Calculated properties

tetragonal NbAu3 (space group I4/mmm), (213) slab by r2SCAN+rVV10 → work function φ 4.9 eV
orthorhombic SmCuIn2 (space group Cmcm), (021) slab by r2SCAN → work function φ 3.5 eV
Sc3Rh4Zn (space group R-3m), (0001) surface by r2SCAN → work function φ 4.2 eV
trigonal Co2Al3 (space group P-3m1), (0001) slab by r2SCAN → work function φ 4.5 eV
monoclinic Ag2NiMnO4 (space group P2/m), (11-1) slab by r2SCAN+U → work function φ 5.5 eV
triclinic Ti4Ir3 (space group P-1), (001) slab by r2SCAN → work function φ 4.1 eV
tetragonal NbCuSi (space group P4/nmm), (110) slab by r2SCAN → work function φ 4.5 eV
Sc4GeSe2 (space group Cmcm), (011) surface by r2SCAN → work function φ 2.9 eV